tetragonal Sr-Ca-Ag compound SrCaAg (space group I4mm, No. 107) by DFT-r2SCAN -> DOS at the Fermi level 0.67 per eV per atom
trigonal zinc(II) sulfide (space group P3m1, No. 156), holes by HSE06+SOC -> Seebeck coefficient at 900 K and a carrier concentration of 1e+18 cm⁻³ 720 μV/K, Seebeck coefficient at 900 K and a carrier concentration of 1e+19 cm⁻³ 522 μV/K, Seebeck coefficient at 900 K and a carrier concentration of 1e+20 cm⁻³ 327 μV/K, Seebeck coefficient at 900 K and a carrier concentration of 1e+21 cm⁻³ 149 μV/K
tetragonal La-Pt-Au compound La4Pt2Au (space group I41/amd, No. 141) by DFT-r2SCAN -> asymmetry parameter η of the La EFG tensor 0.77, main component Vzz of the EFG tensor at Pt 19.6 ×10²¹ V/m², asymmetry parameter η of the Pt EFG tensor 0.46
Ni3CrSe4 (space group P-43m) by r2SCAN+SOC -> Cr orbital moment for magnetization along the c axis 0.020 μ_B, Se orbital moment for magnetization along the c axis 0.004 μ_B, orbital moment per Cr atom (M ∥ a) 0.008 μ_B, orbital moment per Se atom (M ∥ a) 0.004 μ_B
orthorhombic Ni-Ir-Pd compound Ni2IrPd (space group Pmmm, No. 47) by DFT-r2SCAN -> modulus of the iridium nuclear quadrupole coupling e²Qq/h 144 MHz, maximum iridium nuclear quadrupole resonance (NQR) frequency 72.0 MHz, asymmetry parameter η of the Pd EFG tensor 0.37
Ta6O13(TeO3)2 (space group P63/m), Ta on Te's site, in the growth that favours it most by r2SCAN+rVV10 with HSE06 band edges (remark: further charges may be stable) -> ΔEf(q = +1) with the Fermi energy at the VBM -1.49 eV
Rb2InP (space group Amm2) by r2SCAN+rVV10 shifted to the HSE06 gap -> direct absorption edge (α = 10 μm⁻¹) 1.14 eV
monoclinic barium calcium fluoride Ba2CaF8 (space group C2/m, No. 12) by DFT-r2SCAN -> quadratic spin-wave dispersion coefficient 23 meV Å², exchange stiffness constant Aex 0.10 pJ/m
cubic Zr-Co-Pt-In compound ZrCoPtIn (space group F-43m, No. 216) by r2SCAN+SOC -> Pt orbital moment for magnetization along the c axis 0.021 μ_B
monoclinic CdCu2GeTe2S2 (space group C2, No. 5) by DFT-r2SCAN -> Ge rms displacement from equilibrium along a, ⟨u_a²⟩^(1/2), at 298 K 0.093 Å, rms displacement u_rms of Ge along [010] at T = 298 K 0.096 Å, square root of the c-axis mean-square displacement (MSD) of Ge at 298 K 0.098 Å, Te rms displacement from equilibrium along a, ⟨u_a²⟩^(1/2), at 298 K 0.106 Å, rms displacement u_rms of Te along [010] at T = 298 K 0.103 Å, square root of the c-axis mean-square displacement (MSD) of Te at 298 K 0.102 Å
triclinic copper molybdenum oxide Cu4Mo5O17 (space group P-1, No. 2) by HSE06+SOC (remark: The electrons are so heavy that they may hop rather than move in bands, which the calculation assumes) -> electrical conductivity divided by relaxation time (undoped, third-best conducting axis, 900 K) 0.00013 ×10¹⁸ per Ω m s
monoclinic AuRbBrCl2 (space group C2/m, No. 12) by r2SCAN+rVV10 shifted to the HSE06 gap -> refractive index at 589 nm 2.08
tetragonal V-Cr-Ga compound VCr2Ga (space group P42/mmc, No. 131) by DFT-r2SCAN -> DOS at the Fermi level 0.43 per eV per atom
NaCdAuTe2 (space group Pccm) by r2SCAN+rVV10 -> main component Vzz of the EFG tensor at Au -50.6 ×10²¹ V/m², asymmetry parameter η of the Au EFG tensor 0.02, modulus of the gold nuclear quadrupole coupling e²Qq/h 670 MHz, maximum gold nuclear quadrupole resonance (NQR) frequency 335 MHz
I41/amd Mo2N(101) on Pnma LaLuO3(111) by r2SCAN+rVV10 -> interfacial dipole 1.75 eV
trigonal strontium magnesium antimonide SrMg2Sb2 (space group P-3m1, No. 164), Mn replacing Mg, at the chemical potential limit most favorable to the defect by r2SCAN+rVV10 with HSE06 band edges -> midgap formation energy 0.12 eV